Simulation summary

| compound | system | functional | remark | result |
|---|---|---|---|---|
| Cu2O(100) with 5.6 bridging OH per nm² (a model of copper's native oxide), carrying the product of Mo(CO)6 → Mo(CO)5* + CO | reaction Mo(CO)5* + H2 → Mo(CO)5(H2) (which leaves the surface), 1.43 nm² surface unit cell | r²SCAN+rVV10 | - | Mo–H separation at the saddle point for the bond that forms 2.70 Å; dTS(Mo–O) of the bond cleaved in the reaction 3.02 Å; TS imaginary frequency (lower bound) 151 cm-1; ΔZPE‡ relative to the separated reactants 0.07 eV |
| amorphous SiO2 with 4.1 OH per nm², carrying the product of O-H* + Mo(PhEt)2 → O-Mo(PhEt)(PhEt·H)* | reaction Mo(PhEt)(PhEt·H)* + H2 → Mo(PhEt·H)(H2)* + PhEt (with the co-reactant's H-H bond parted), 1.45 nm² cell | r²SCAN+rVV10 | one patch of a glass that a learned potential made; the precursor's own reaction is doubtful; the slab has a lower form | Mo–H separation at the saddle point for the bond that forms 2.25 Å; smallest of the 6 scissile molybdenum–carbon bond distances at the transition state 2.29 Å; longest molybdenum–carbon distance in the transition state among the 6 such bonds broken in the reaction 3.08 Å; TS imaginary frequency (lower bound) 228 cm-1 |